DFT results

Q: What does r2SCAN give for B2 MgAu (Pm-3m) (+3% biaxial strain in the (111) plane)?
A: The DOS within ~0.2 eV of EF is 0.274 states/eV per atom, the average vF is 13.90 10⁵ m/s, the E_strain is 16.92 meV/atom and the average of the two in-plane principal stresses (tension taken as positive) is 4.901 GPa.

Task: estimate the AM05+SOC result for CoAuSn2 intermetallic (P-3m1).
Answer: DOS within ~0.2 eV of EF 0.561 states/eV per atom and average vF 6.042 10⁵ m/s

Q: What does PBE give for a free-standing 2D crystal of WReO6 (tungsten rhenium oxide) (both in-plane lattice constants changed by +1.2%) (remark: doubtful)?
A: The DOS within ~0.2 eV of EF is 0.258 states/eV per atom.

Q: What does LDA (VWN) give for Ni2SiAl (P4/mmm)?
A: The DOS within ~0.2 eV of EF is 0.273 states/eV per atom and the average vF is 7.833 10⁵ m/s.

Q: What does LDA give for FeB-type titanium monosilicide (under uniaxial strain of -1% in the [010] direction)?
A: The DOS within ~0.2 eV of EF is 0.303 states/eV per atom, the E_strain is 1.240 meV/atom and the σ_uniaxial (tensile > 0) is -2.307 GPa.

Task: estimate the LDA result for B2 TiRu (Pm-3m).
Answer: DOS within ~0.2 eV of EF 0.271 states/eV per atom

Q: What does r²SCAN+rVV10 give for Sn2Si3C4Ge (Cm) (biaxially strained by +3% in the (001) plane) (remark: doubtful: the k-mesh, or the interpolation on it, may be too coarse)?
A: The DOS within ~0.2 eV of EF is 0.079 states/eV per atom.

Task: estimate the PBEsol result for LiYAgP2 (lithium yttrium silver phosphide) (Pmmm) (under uniaxial strain of -2% in the [010] direction).
Answer: DOS within ~0.2 eV of EF 0.431 states/eV per atom, E_strain 2.954 meV/atom and σ_uniaxial (tensile > 0) -2.514 GPa